Simulation summary

| crystal | system | method | remark | 0 K thermochemical limit for the reaction [eV] |
|---|---|---|---|---|
| gas-phase dissociative ionization e⁻ + Pd(hfac)2 → Pd(hfac) + hfac⁺ (rearranged) + 2 e⁻ | hfac: hexafluoroacetylacetonato | ωB97M-V//ωB97X-D3(BJ) | not checked against measurements | 13.31 |
| the gas-phase dissociative ionization e⁻ + W(CO)3(PH3) → W(CO)3 + PH3⁺ + 2 e⁻ | - | r²SCAN-D4//ωB97X-D3(BJ) | not checked against measurements | 11.27 |
| gas-phase dissociative ionization e⁻ + Si(OMe)2(OEt) → Si(OMe)(OEt)⁺ + OCH3 + 2 e⁻ | - | PBE0-D3(BJ)//ωB97X-D3(BJ) | not checked against measurements | 11.05 |
| gas-phase ion-pair formation e⁻ + nBuSH → nBu⁺ (rearranged) + SH⁻ + e⁻ | parent molecule: 1-butanethiol | r²SCAN-D4//ωB97X-D3(BJ) | not checked against measurements | 7.79 |
| gas-phase DEA channel CrO(OH) + e⁻ → CrO + OH⁻ | - | CCSD(T)//ωB97X-D3(BJ) | not checked against measurements; some of this molecule's thresholds have a large triples correction | 3.05 |
| gas-phase dissociative ionization e⁻ + GaH2(NEt2) → GaH2⁺ + NEt2 + 2 e⁻ | - | PBE0-D3(BJ)//ωB97X-D3(BJ) | not checked against measurements | 10.28 |
| gas-phase ion-pair formation e⁻ + MgH(NEtMe) → Mg(NEtMe)⁺ (rearranged) + H⁻ + e⁻ | - | ωB97M-V//ωB97X-D3(BJ) | not checked against measurements | 8.87 |
| the gas-phase dissociative electron attachment e⁻ + Mo(NtBu)(OH)2 → Mo(NtBu)(OH)⁻ + OH | - | r²SCAN-D4//ωB97X-D3(BJ) | not checked against measurements; a ground state's spin is unsure | 3.54 |
| gas-phase ion-pair formation e⁻ + ZrF4(py) → ZrF4⁻ + pyridine⁺ + e⁻ | py: pyridine | B2GP-PLYP-D3(BJ)//ωB97X-D3(BJ) | not checked against measurements | 9.71 |
| neutral loss of SiH3O on electron ionization of gaseous GaCl2(OSiH3) (products: GaCl2⁺ + SiH3O + 2 e⁻) | - | B2GP-PLYP-D3(BJ)//ωB97X-D3(BJ) | not checked against measurements | 12.62 |
| gas-phase ion-pair formation e⁻ + V(NEtMe)3 → V(NEtMe)2⁻ + NEtMe⁺ (rearranged) + e⁻ | - | B2GP-PLYP-D3(BJ)//ωB97X-D3(BJ) | not checked against measurements | 8.14 |
| gas-phase dissociative electron attachment e⁻ + SiH3(SMe) → SiH2(SMe) + H⁻ | - | PBE0-D3(BJ)//ωB97X-D3(BJ) | not checked against measurements | 3.00 |
| gas-phase CF3⁺ formation via e⁻ + C2F5CN → CF2CN + CF3⁺ + 2e⁻ | parent molecule: pentafluoropropionitrile | CCSD(T)//ωB97X-D3(BJ) | - | 12.85 |
| gas-phase dissociative electron attachment e⁻ + ScH(OMe)2 → ScH(OMe) + OCH3⁻ | - | r²SCAN-D4//ωB97X-D3(BJ) | not checked against measurements | 3.47 |
| the gas-phase dissociative electron attachment e⁻ + TaCl4(NH2) → TaCl4⁻ + NH2 | - | ωB97M-V//ωB97X-D3(BJ) | not checked against measurements; a ground state's spin is unsure | 1.65 |
| the gas-phase dissociative electron attachment e⁻ + HfH4 → HfH3⁻ + H | - | B2GP-PLYP-D3(BJ)//ωB97X-D3(BJ) | not checked against measurements; a ground state's spin is unsure | 2.82 |
| the gas-phase dissociative electron attachment e⁻ + GeH3(CF3) → GeH3 + CF3⁻ | - | B2GP-PLYP-D3(BJ)//ωB97X-D3(BJ) | not checked against measurements | 1.58 |
| gas-phase reaction e + As(SH) → SH⁺ + As + 2e | - | ωB97M-V//ωB97X-D3(BJ) | not checked against measurements | 12.89 |
| neutral loss of NH2 on electron ionization of gaseous TeCl(NH2) (products: TeCl⁺ + NH2 + 2 e⁻) | - | r²SCAN-D4//ωB97X-D3(BJ) | not checked against measurements | 11.01 |
| dissociative electron attachment to gas-phase GeH2Br2 yielding GeHBr2⁻ + H | - | ωB97M-V//ωB97X-D3(BJ) | not checked against measurements | 0.15 |
| gas-phase electron-impact ion-pair formation B2Br4 + e⁻ → BBr2⁺ + BBr2⁻ + e⁻ | parent molecule: diboron tetrabromide | B2GP-PLYP-D3(BJ)//ωB97X-D3(BJ) | not checked against measurements | 9.88 |
| dissociative electron capture by gaseous H2S to give SH + H⁻ | - | r²SCAN-D4//ωB97X-D3(BJ) | not checked against measurements | 3.09 |
| the gas-phase dissociative electron attachment e⁻ + AlMe2(NSi2H6) → AlMe2 + NSi2H6⁻ | - | ωB97M-V//ωB97X-D3(BJ) | not checked against measurements | 2.07 |
| the gas-phase ion-pair formation e⁻ + SnH2(vinyl) → SnH2⁺ (as loosely held pieces) + C2H3⁻ + e⁻ | - | ωB97M-V//ωB97X-D3(BJ) | not checked against measurements | 9.08 |